Relaxed structures from a DFT study of interstitial O near the interface of SiO2 on the polar faces of Al0.25Ga0.75N

They can include metastable forms and reference structures, such as a clean host or a free molecule. Learned potentials proposed many of the starting structures, and made any amorphous part.

A periodic cell (Al20Ga59H6N75O74Si33, charge +2), relaxed in r2SCAN:
267
Lattice="11.4786 0 0 -0.4415 11.4701 0 0.8757 -0.6175 24.9292" pbc="T T T"
N 5.145 11.305 0.136
N 8.49 7.151 0.477
N 2.296 8.805 0.481
N 9.399 4.158 0.668
N 6.234 4.864 0.735
N 3.304 5.735 0.706
N 0.15 6.427 0.687
N 5.432 7.95 0.712
N 1.745 0.426 0.836
N 7.241 1.902 0.824
N 1.023 3.398 0.833
N 7.937 10.273 0.767
N 4.154 10.982 0.835
N 10.347 1.135 0.888
N 4.096 2.699 0.923
N 10.796 9.515 0.857
Ga 10.293 7.685 1.238
Ga 7.105 0.068 1.333
Ga 11.142 4.696 1.336
Ga 8.023 5.388 1.255
Ga 1.887 6.992 1.275
Ga 7.267 8.503 1.296
Ga 4.02 9.104 1.305
Al 1.057 10.054 1.276
Ga 3.461 0.983 1.38
Ga 9.031 2.411 1.391
Ga 2.767 4.006 1.407
Al 5.031 6.144 1.375
Al 9.58 10.841 1.429
Al 0.528 1.682 1.454
Ga 5.889 3.135 1.478
N 6.791 0.046 3.235
N 8.028 5.437 3.238
N 10.271 7.708 3.213
N 7.148 8.483 3.245
N 1.137 9.974 3.202
N 3.689 0.85 3.296
N 0.615 1.639 3.315
N 8.969 2.393 3.33
N 2.8 3.993 3.342
N 11.163 4.678 3.278
N 5.004 6.209 3.275
N 1.973 7.002 3.259
O 4.085 9.107 3.327
N 9.459 10.786 3.298
N 5.899 3.18 3.388
Ga 1.905 0.315 3.926
Ga 10.318 1.117 3.949
Ga 9.388 4.2 3.937
Al 6.322 4.951 3.928
Al 3.257 5.733 3.926
Ga 0.147 6.461 3.898
Ga 8.519 7.203 3.909
Al 5.474 7.917 3.929
Ga 10.784 9.483 3.879
Ga 7.69 10.247 3.943
Ga 4.605 11.132 3.94
Ga 7.218 1.875 3.967
Ga 4.112 2.678 3.968
Ga 1.022 3.429 3.96
Al 2.319 8.717 3.951
N 1.928 0.33 5.845
N 6.32 4.958 5.814
N 3.231 5.746 5.816
N 5.415 8.015 5.795
N 2.403 8.729 5.828
N 10.777 9.502 5.816
N 10.314 1.103 5.87
N 7.184 1.819 5.887
N 4.108 2.64 5.887
N 0.99 3.436 5.881
N 9.437 4.203 5.873
N 0.183 6.442 5.856
N 8.52 7.237 5.851
N 7.624 10.299 5.875
N 4.6 10.997 5.856
Al 6.774 0.077 6.508
Ga 3.686 0.838 6.507
Ga 0.606 1.621 6.507
Ga 8.977 2.388 6.478
Ga 5.896 3.175 6.51
Ga 2.771 3.952 6.485
Al 11.177 4.687 6.476
Ga 8.076 5.452 6.538
Ga 5.006 6.224 6.538
Al 1.923 6.963 6.454
Ga 10.301 7.734 6.488
Ga 7.184 8.496 6.533
Al 4.141 9.242 6.48
Ga 1.046 10.024 6.502
Ga 9.437 10.772 6.478
N 1.926 6.953 8.336
N 6.756 0.097 8.388
N 3.671 0.876 8.441
N 0.646 1.569 8.434
N 8.971 2.374 8.385
N 5.862 3.217 8.449
N 2.805 3.911 8.405
N 11.18 4.661 8.351
N 10.276 7.765 8.424
N 4.175 9.229 8.376
N 1.065 10.086 8.446
N 9.438 10.757 8.401
N 8.031 5.437 8.479
N 5.055 6.238 8.512
N 7.132 8.475 8.478
Ga 10.304 1.093 9.007
Al 4.112 2.669 8.966
Ga 9.414 4.156 9.043
Ga 0.117 6.456 8.976
Ga 2.377 8.747 8.955
Ga 7.66 10.276 9.038
Al 1.956 0.363 9.087
Ga 7.204 1.9 9.053
Ga 1.025 3.384 9.069
Ga 3.265 5.678 9.066
Ga 8.515 7.232 9.134
Ga 10.775 9.531 9.121
Ga 4.558 11.038 9.064
Al 6.318 4.942 9.158
Al 5.419 8.002 9.179
N 4.08 2.724 10.792
N 10.294 1.11 10.901
N 9.427 4.095 10.946
N 0.149 6.483 10.892
N 2.357 8.676 10.88
N 7.692 10.285 10.947
N 1.993 0.388 11.024
N 7.248 1.909 10.994
N 0.986 3.3 11.004
N 3.194 5.715 11.037
N 4.528 11.02 11.037
N 6.31 4.925 11.109
N 8.531 7.239 11.067
N 10.827 9.575 11.108
Al 1.868 6.946 11.243
N 5.338 8.073 11.159
Ga 11.191 4.663 11.549
Ga 6.791 0.106 11.553
Ga 3.806 1.005 11.56
Al 0.545 1.529 11.594
Al 9.016 2.361 11.585
Ga 5.812 3.077 11.6
Ga 1.181 10.052 11.628
Ga 9.43 10.826 11.592
Ga 2.742 3.884 11.679
Ga 8.155 5.4 11.684
Ga 7.212 8.534 11.718
Al 3.939 9.333 11.68
Ga 4.968 6.207 11.823
Ga 10.326 7.734 11.777
O 5.04 1.953 13.035
O 2.637 9.777 13.111
O 11.699 0.919 13.2
H 2.792 3.777 13.195
O 6.935 -0.064 13.321
O 9.305 2.115 13.272
O 11.39 5.131 13.282
H 10.53 7.851 13.289
O 8.693 5.244 13.39
O 7.5 8.906 13.485
O 4.967 6.013 13.641
O 9.071 11.019 13.766
Si 10.286 1.063 13.991
Si 7.478 10.399 14.079
Si 10.08 5.224 14.208
Si 5.176 2.272 14.648
O 3.241 7.694 14.562
O 6.36 3.408 14.748
Si 2.984 9.278 14.675
O 4.385 10.032 14.88
Si 4.104 6.36 14.96
O 3.704 2.724 15.139
O 10.132 3.984 15.233
O 10.091 6.54 15.187
O 2.961 5.237 15.261
O 10.615 1.443 15.523
O 5.582 1.018 15.565
O 6.881 10.47 15.596
O 1.129 3.233 15.699
Si 2.662 3.748 15.831
O 1.891 9.548 15.83
O 7.726 5.593 15.88
Si 5.328 10.917 15.854
Si 11.046 2.944 16.033
Si 7.09 4.08 16.048
O 4.998 6.617 16.328
Si 8.924 6.665 16.282
O 8.618 8.266 16.501
O 10.915 9.643 16.618
O 8.094 3.014 16.738
O 5.876 4.289 17.11
Si 0.953 9.386 17.155
Si 9.468 9.387 17.32
O 4.761 10.593 17.328
O 2.958 3.761 17.401
O 10.586 3.061 17.594
Si 5.544 5.781 17.646
O 8.637 10.757 17.597
O 9.427 6.181 17.747
O 1.055 7.922 17.89
Si 9.025 2.97 18.075
O 1.398 10.52 18.251
O 6.873 6.289 18.48
Si 3.1 4.609 18.744
O 4.347 5.647 18.717
O 9.867 8.905 18.826
Si 5.32 -0.441 18.879
Si 8.445 0.033 18.907
O 8.832 1.588 18.877
Si 8.377 5.778 18.913
O 1.787 5.529 18.968
O 6.871 -0.111 19.071
O 8.527 4.166 19.069
O 4.476 0.917 19.182
Si 1.345 7.055 19.25
Si 1.636 -0.369 19.762
O 3.361 3.451 19.834
O 4.413 9.735 19.772
O 2.046 1.183 19.953
O 2.555 7.809 20.018
Si 3.519 1.872 20.098
O 11.536 6.893 20.246
Si 9.912 9.835 20.157
O 8.59 10.753 20.237
O 11.14 10.875 20.198
O 8.846 6.497 20.286
Si 3.223 9.115 20.679
O 2.106 10.277 20.823
Si 10.147 7.12 21.02
O 9.986 8.715 21.309
O 4.182 1.91 21.584
O 5.871 -0.077 21.797
O 3.661 8.688 22.204
O 10.104 6.432 22.533
Si 5.208 1.181 22.56
Ga 6.437 10.483 22.895
O 5.382 4.266 23.194
O 1.592 7.292 23.234
O 8.55 -0.575 23.303
O 11.496 4.255 23.27
O 2.778 4.718 23.336
O 6.119 8.774 23.284
O 1.596 0.88 23.423
O 10.2 1.904 23.377
O 6.401 1.957 23.357
O 8.786 4.133 23.383
O 7.371 6.298 23.4
O 8.755 8.289 23.539
Si 2.736 8.36 23.507
Ga 1.196 5.559 23.648
O 4.679 6.685 23.552
O 10.569 10.272 23.629
O 4.205 0.475 23.707
Ga 7.017 3.727 23.699
Si 8.966 6.693 23.652
O 2.013 9.812 23.712
Ga 11.327 0.589 23.818
Si 10.215 3.456 23.775
Si 4.222 5.121 23.824
Si 6.155 7.307 23.843
Si 9.077 9.79 23.921
Si 2.718 -0.091 23.99
H 8.082 1.27 24.727
H 1.924 2.766 24.736
H 5.079 2.082 24.838
H 11.631 9.003 24.765

A periodic cell (Al20Ga59H6N75O74Si33, charge +2, net moment 2 μB), relaxed in r2SCAN:
267
Lattice="11.4786 0 0 -0.4415 11.4701 0 0.8757 -0.6175 24.9292" pbc="T T T"
N 2.273 8.931 0.181
Ga 4.141 9.382 0.449
N 8.493 7.198 0.461
N 4.663 11.187 0.528
N 3.292 5.719 0.638
N 0.148 6.463 0.609
N 9.409 4.169 0.656
N 6.227 4.897 0.721
N 5.421 7.886 0.661
N 1.893 0.425 0.803
N 1.04 3.409 0.838
Ga 1.936 7.107 0.813
N 10.783 9.564 0.844
N 7.788 10.323 0.815
N 10.379 1.13 0.916
N 7.242 1.911 0.856
N 4.136 2.71 0.931
Ga 8.027 5.409 1.221
Ga 10.303 7.716 1.214
Al 1.073 10.098 1.245
Ga 3.742 0.87 1.296
Ga 11.164 4.717 1.3
Ga 7.207 8.517 1.3
Ga 6.82 0.097 1.357
Al 0.598 1.662 1.43
Ga 9.032 2.401 1.391
Ga 2.787 3.985 1.409
Al 4.995 6.165 1.371
Al 9.498 10.855 1.427
Ga 5.917 3.171 1.489
N 2.176 7.552 2.746
N 8.046 5.453 3.223
N 10.287 7.718 3.203
N 7.146 8.487 3.25
N 1.138 10.062 3.172
N 6.814 0.084 3.296
N 3.755 0.816 3.272
N 0.633 1.652 3.297
N 8.985 2.384 3.334
N 11.142 4.642 3.256
N 4.996 6.216 3.291
N 9.467 10.779 3.299
N 5.929 3.2 3.403
N 2.84 3.912 3.351
N 1.879 6.561 3.499
O 4.207 9.272 3.48
Ga 1.953 0.389 3.898
Ga 10.34 1.114 3.933
Ga 9.37 4.173 3.928
Al 6.355 4.966 3.93
Ga 8.501 7.226 3.901
Al 5.453 7.971 3.931
Al 2.48 9.032 3.931
Ga 10.812 9.504 3.872
Ga 7.693 10.266 3.937
Ga 7.24 1.877 3.981
Ga 4.161 2.604 3.96
Ga 1.034 3.423 3.955
Al 3.41 5.53 4.046
Ga -0.063 6.371 3.996
Ga 4.658 11.12 3.994
N 1.961 0.338 5.831
N 6.348 4.963 5.82
N 8.542 7.242 5.848
N 5.441 8.005 5.816
N 2.425 8.734 5.784
N 10.801 9.504 5.81
N 10.34 1.105 5.861
N 7.211 1.829 5.907
N 4.137 2.632 5.891
N 1.009 3.438 5.882
N 9.458 4.203 5.87
N 3.277 5.715 5.879
N 0.172 6.432 5.897
N 7.644 10.301 5.882
N 4.626 11.01 5.918
Al 1.946 6.965 6.427
Al 6.8 0.085 6.527
Ga 3.715 0.837 6.527
Ga 0.628 1.614 6.504
Ga 9.001 2.386 6.481
Ga 5.922 3.177 6.518
Ga 2.792 3.915 6.516
Al 11.19 4.666 6.505
Ga 8.103 5.455 6.542
Ga 10.306 7.754 6.51
Ga 7.203 8.501 6.537
Al 4.175 9.244 6.489
Ga 1.065 10.034 6.493
Ga 9.455 10.777 6.472
Ga 5.057 6.23 6.573
N 1.949 6.957 8.314
N 6.787 0.1 8.407
N 0.672 1.568 8.434
N 9 2.377 8.391
N 2.827 3.904 8.428
N 11.204 4.656 8.37
N 10.299 7.771 8.436
N 4.197 9.225 8.384
N 1.092 10.088 8.437
N 9.466 10.76 8.397
N 3.694 0.881 8.459
N 5.887 3.221 8.46
N 8.058 5.438 8.484
N 5.084 6.237 8.536
N 7.158 8.476 8.485
Ga 10.33 1.093 9.011
Al 4.141 2.669 8.983
Ga 0.145 6.459 8.974
Ga 2.398 8.745 8.952
Ga 7.69 10.277 9.04
Al 1.981 0.364 9.091
Ga 7.233 1.904 9.059
Ga 1.047 3.378 9.086
Ga 9.436 4.157 9.057
Ga 3.286 5.682 9.066
Ga 8.538 7.233 9.142
Ga 10.802 9.537 9.123
Ga 4.584 11.038 9.065
Al 6.345 4.941 9.173
Al 5.445 8.005 9.188
N 4.109 2.726 10.808
N 10.324 1.112 10.906
N 0.177 6.484 10.889
N 2.381 8.675 10.874
N 7.724 10.285 10.947
N 2.018 0.387 11.027
N 7.278 1.912 10.999
N 1.011 3.301 11.019
N 9.453 4.097 10.958
N 3.219 5.718 11.039
N 4.555 11.02 11.038
N 6.338 4.926 11.121
N 8.56 7.237 11.071
N 10.855 9.578 11.107
N 5.365 8.076 11.163
Al 1.893 6.948 11.25
Ga 6.819 0.107 11.546
Ga 3.833 1.003 11.561
Al 0.573 1.53 11.601
Al 9.044 2.362 11.592
Ga 5.843 3.078 11.612
Ga 11.216 4.668 11.558
Ga 1.208 10.05 11.628
Ga 9.459 10.828 11.596
Ga 2.77 3.888 11.686
Ga 8.181 5.403 11.696
Ga 7.242 8.533 11.713
Al 3.964 9.333 11.676
Ga 4.995 6.211 11.825
Ga 10.354 7.737 11.776
O 5.087 1.954 13.042
O 2.662 9.769 13.101
O 11.733 0.929 13.209
H 2.82 3.789 13.202
O 6.967 -0.077 13.312
O 9.334 2.119 13.278
O 11.414 5.156 13.287
H 10.566 7.858 13.288
O 8.717 5.255 13.402
O 7.554 8.898 13.476
O 4.996 6.04 13.644
O 9.109 11.022 13.754
Si 10.318 1.07 13.995
Si 7.522 10.392 14.061
Si 10.106 5.242 14.218
O 3.266 7.707 14.597
Si 5.217 2.274 14.653
Si 2.998 9.291 14.673
O 6.391 3.418 14.765
O 4.395 10.055 14.874
Si 4.135 6.37 14.969
O 3.738 2.717 15.131
O 10.166 3.996 15.236
O 2.996 5.238 15.249
O 10.109 6.557 15.198
O 10.641 1.452 15.528
O 5.632 1.022 15.568
O 6.925 10.457 15.573
O 1.162 3.235 15.688
Si 2.696 3.747 15.814
O 1.868 9.575 15.787
Si 5.378 10.915 15.831
O 7.752 5.598 15.897
Si 11.079 2.954 16.032
Si 7.122 4.084 16.067
O 5.032 6.613 16.338
Si 8.942 6.678 16.294
O 8.609 8.273 16.513
O 10.875 9.683 16.591
O 8.134 3.022 16.753
O 5.913 4.289 17.135
Si 0.919 9.423 17.108
Si 9.443 9.412 17.325
O 4.862 10.565 17.313
O 3.002 3.763 17.381
O 10.63 3.078 17.596
O 8.588 10.764 17.619
Si 5.575 5.783 17.662
O 9.455 6.203 17.759
O 1.019 7.957 17.842
Si 9.071 2.984 18.087
O 1.369 10.57 18.186
O 6.901 6.291 18.505
Si 3.107 4.629 18.715
O 4.366 5.653 18.721
Si 5.348 -0.411 18.845
O 9.873 8.933 18.824
Si 8.446 0.065 18.941
O 8.891 1.605 18.892
O 1.787 5.554 18.885
Si 8.413 5.792 18.929
O 4.439 0.926 19.044
O 6.865 0 19.129
O 8.574 4.182 19.081
Si 1.351 7.079 19.183
Si 1.631 -0.34 19.706
O 4.442 9.77 19.738
O 3.334 3.473 19.813
O 2.063 1.201 19.937
O 2.598 7.822 19.898
Si 3.543 1.887 20.013
O 11.578 6.917 20.23
Si 9.923 9.868 20.155
O 11.142 10.919 20.166
O 8.893 6.511 20.302
O 8.599 10.773 20.253
Si 3.235 9.127 20.591
O 2.101 10.267 20.727
Si 10.194 7.16 21.012
O 10.035 8.747 21.306
O 4.331 1.912 21.431
O 5.772 -0.25 21.99
O 3.591 8.664 22.129
Si 5.23 1.174 22.509
O 10.163 6.504 22.554
O 5.322 4.045 23.199
O 11.467 4.231 23.217
O 1.435 7.371 23.151
O 6.477 1.857 23.321
O 2.731 4.804 23.28
O 7.452 6.265 23.283
O 10.155 1.882 23.392
O 8.765 4.088 23.364
O 4.785 6.519 23.41
Si 2.55 8.491 23.355
Ga 6.126 10.549 23.426
O 8.31 -0.545 23.464
O 1.536 0.995 23.515
Ga 1.102 5.601 23.533
O 8.647 8.342 23.521
O 5.913 8.715 23.515
O 1.896 9.974 23.506
Si 8.997 6.769 23.64
O 10.404 10.309 23.643
O 4.128 0.677 23.667
Ga 7.019 3.64 23.692
Si 4.222 5.024 23.748
Si 10.194 3.438 23.764
Si 6.209 7.163 23.793
Ga 11.284 0.587 23.856
Si 2.7 0.01 23.967
Si 8.913 9.849 23.976
H 1.938 2.765 24.741
H 8.094 1.266 24.76
H 5.095 2.112 24.845
H 11.59 9.046 24.751

A periodic cell (Al20Ga59H6N75O74Si33), relaxed in r2SCAN:
267
Lattice="11.4786 0 0 -0.4415 11.4701 0 0.8757 -0.6175 24.9292" pbc="T T T"
N 2.269 8.888 0.041
N 0.125 6.394 0.539
N 8.492 7.172 0.463
Ga 4.088 9.3 0.45
N 9.401 4.133 0.647
N 3.307 5.622 0.554
N 5.423 7.853 0.636
N 4.654 11.109 0.562
N 6.209 4.868 0.719
N 1.89 0.275 0.848
Ga 1.939 7.035 0.777
N 7.794 10.293 0.838
N 7.235 1.874 0.881
N 1.037 3.343 0.852
N 10.818 9.517 0.889
N 10.377 1.092 0.954
N 4.122 2.643 0.959
Ga 8.016 5.382 1.218
Ga 10.332 7.67 1.223
Ga 3.721 0.799 1.334
Ga 11.168 4.68 1.295
Ga 7.197 8.485 1.312
Ga 6.807 0.057 1.388
Ga 9.03 2.374 1.411
Ga 2.783 3.953 1.402
Al 4.953 6.152 1.364
Al 1.155 9.857 1.41
Al 0.62 1.583 1.453
Ga 5.901 3.142 1.499
Al 9.521 10.807 1.455
N 2.218 7.816 2.379
N 8.034 5.453 3.22
N 10.287 7.721 3.209
N 6.792 0.085 3.326
N 3.741 0.84 3.31
N 0.639 1.661 3.321
N 2.825 3.996 3.348
N 11.164 4.696 3.253
N 4.99 6.233 3.282
N 7.142 8.485 3.262
N 1.112 10.079 3.322
N 9.452 10.783 3.328
N 8.987 2.404 3.353
N 5.919 3.207 3.412
N 1.952 6.97 3.625
O 4.2 9.278 3.612
Ga 1.948 0.376 3.944
Ga 10.342 1.122 3.936
Ga 1.032 3.456 3.938
Ga 9.398 4.214 3.917
Al 6.324 4.984 3.92
Ga 0.124 6.468 3.936
Ga 8.523 7.223 3.89
Al 5.438 7.982 3.938
Al 2.416 8.819 3.923
Ga 10.81 9.508 3.899
Ga 7.679 10.267 3.945
Ga 7.231 1.888 3.983
Ga 4.13 2.658 3.955
Al 3.289 5.716 3.986
Ga 4.619 11.107 4.025
N 6.346 4.979 5.821
N 5.444 8.016 5.838
N 10.79 9.52 5.846
N 1.956 0.38 5.881
N 10.335 1.121 5.875
N 7.211 1.85 5.918
N 4.131 2.661 5.898
N 1.005 3.463 5.88
N 9.458 4.223 5.871
N 3.267 5.741 5.877
N 0.176 6.45 5.908
N 8.539 7.254 5.85
N 2.432 8.792 5.885
N 7.638 10.315 5.9
N 4.629 11.048 5.959
Al 1.946 7.009 6.41
Al 6.798 0.106 6.529
Ga 3.714 0.868 6.532
Ga 0.625 1.649 6.501
Ga 9.002 2.411 6.469
Ga 5.914 3.198 6.504
Ga 2.79 3.959 6.491
Al 11.193 4.704 6.484
Ga 8.099 5.471 6.526
Ga 10.314 7.753 6.491
Ga 7.201 8.508 6.531
Al 4.168 9.273 6.485
Ga 1.075 10.057 6.489
Ga 9.451 10.79 6.472
Ga 5.037 6.242 6.55
N 1.947 6.972 8.333
N 6.79 0.123 8.418
N 0.662 1.596 8.445
N 8.997 2.399 8.392
N 2.823 3.923 8.424
N 11.199 4.672 8.367
N 10.292 7.785 8.437
N 4.209 9.247 8.402
N 9.459 10.783 8.41
N 3.692 0.904 8.479
N 5.883 3.24 8.462
N 8.055 5.454 8.484
N 5.083 6.254 8.536
N 7.16 8.491 8.494
N 1.081 10.115 8.457
Ga 2.4 8.771 8.921
Ga 10.326 1.117 9.001
Ga 7.23 1.926 9.048
Al 4.135 2.692 8.975
Ga 9.434 4.177 9.044
Ga 3.287 5.698 9.046
Ga 0.14 6.475 8.953
Ga 7.684 10.292 9.032
Al 1.971 0.386 9.078
Ga 1.046 3.403 9.073
Ga 8.537 7.248 9.132
Ga 10.797 9.55 9.1
Ga 4.584 11.056 9.054
Al 6.342 4.961 9.16
Al 5.446 8.019 9.178
N 4.104 2.746 10.809
N 10.319 1.133 10.907
N 0.172 6.5 10.883
N 2.382 8.698 10.859
N 7.716 10.301 10.949
N 2.007 0.405 11.028
N 7.276 1.93 10.998
N 1.011 3.323 11.017
N 9.451 4.115 10.957
N 3.221 5.735 11.038
N 4.553 11.038 11.042
N 6.336 4.944 11.121
N 8.557 7.251 11.072
N 10.847 9.589 11.101
Al 1.894 6.968 11.194
N 5.365 8.09 11.17
Ga 6.813 0.127 11.541
Ga 3.821 1.015 11.525
Ga 11.216 4.689 11.544
Al 0.569 1.554 11.594
Al 9.039 2.382 11.586
Ga 5.841 3.096 11.6
Ga 1.2 10.059 11.586
Ga 9.456 10.843 11.56
Ga 2.767 3.91 11.681
Ga 8.178 5.419 11.687
Ga 7.24 8.548 11.708
Al 3.962 9.346 11.662
Ga 4.99 6.227 11.819
Ga 10.354 7.75 11.764
O 5.1 1.984 13.044
O 2.685 9.755 13.1
O 11.731 0.975 13.213
H 2.816 3.813 13.2
O 6.966 -0.056 13.312
O 9.32 2.143 13.28
O 11.401 5.16 13.285
H 10.56 7.864 13.278
O 8.702 5.268 13.405
O 7.554 8.918 13.476
O 4.995 6.047 13.649
O 9.109 11.047 13.768
Si 10.311 1.094 13.988
Si 7.526 10.415 14.054
Si 10.095 5.255 14.21
Si 5.224 2.29 14.648
O 3.287 7.715 14.645
Si 3.006 9.296 14.669
O 6.396 3.434 14.781
O 4.39 10.076 14.896
Si 4.151 6.373 14.982
O 3.744 2.724 15.138
O 10.166 4.019 15.245
O 10.099 6.57 15.197
O 3.01 5.245 15.278
O 10.636 1.474 15.526
O 5.642 1.041 15.57
O 6.931 10.474 15.57
O 1.167 3.251 15.695
Si 2.706 3.751 15.828
O 1.849 9.575 15.762
Si 5.388 10.935 15.835
O 7.753 5.596 15.911
Si 11.082 2.971 16.03
Si 7.131 4.081 16.084
Si 8.94 6.68 16.3
O 5.055 6.6 16.352
O 8.59 8.27 16.526
O 10.856 9.674 16.573
O 8.146 3.018 16.762
Si 0.904 9.412 17.084
O 5.93 4.277 17.162
Si 9.433 9.411 17.326
O 4.89 10.591 17.322
O 3.012 3.746 17.396
O 10.642 3.09 17.598
O 8.584 10.766 17.623
Si 5.586 5.773 17.68
O 9.462 6.201 17.76
O 0.999 7.941 17.811
Si 9.087 2.985 18.095
O 1.353 10.568 18.148
O 6.911 6.287 18.518
Si 3.116 4.614 18.733
O 4.374 5.64 18.733
O 9.872 8.933 18.819
Si 5.366 -0.405 18.861
O 8.921 1.603 18.897
O 1.795 5.544 18.875
Si 8.427 5.794 18.94
Si 8.461 0.067 18.955
O 6.881 0.022 19.144
O 4.451 0.925 19.064
O 8.588 4.182 19.085
Si 1.349 7.073 19.162
Si 1.636 -0.342 19.673
O 4.472 9.757 19.722
O 3.354 3.46 19.832
O 2.606 7.834 19.826
O 2.054 1.204 19.893
Si 3.54 1.869 20.041
O 11.151 10.913 20.142
O 11.579 6.907 20.207
Si 9.936 9.858 20.159
O 8.909 6.518 20.301
O 8.613 10.765 20.257
Si 3.249 9.116 20.565
O 2.128 10.272 20.666
Si 10.214 7.148 21.031
O 10.066 8.74 21.301
O 4.28 1.844 21.475
O 5.777 -0.288 22.012
O 3.582 8.629 22.078
Si 5.196 1.11 22.556
O 10.163 6.487 22.554
O 1.423 7.318 23.048
O 5.348 4.021 23.084
O 11.443 4.193 23.166
O 2.744 4.762 23.193
O 8.746 4.007 23.343
O 7.478 6.246 23.272
Si 2.526 8.452 23.309
O 6.43 1.809 23.37
O 10.175 1.836 23.387
O 4.813 6.466 23.363
O 1.849 9.935 23.402
O 8.295 -0.572 23.491
Ga 1.11 5.55 23.503
O 8.669 8.335 23.516
O 5.93 8.674 23.472
Ga 6.108 10.502 23.473
O 1.555 0.944 23.598
O 4.114 0.579 23.704
Ga 6.997 3.604 23.706
Si 4.235 4.969 23.687
Si 9.005 6.764 23.656
O 10.399 10.29 23.659
Si 10.188 3.395 23.755
Si 6.215 7.13 23.775
Ga 11.296 0.557 23.91
Si 2.686 -0.103 24.021
Si 8.911 9.835 24.007
H 8.089 1.227 24.786
H 1.935 2.683 24.757
H 11.685 9.027 24.8
H 5.086 2.043 24.874
